DFT results

crystal, space group, method, net magnetic moment [μB/atom]
GdScBi, "I4/mmm, No. 139", DFT (r2SCAN), 2.98